hexagonal SSeTlY (space group P-6m2, no. 187) / PBEsol / compression modulus 48 GPa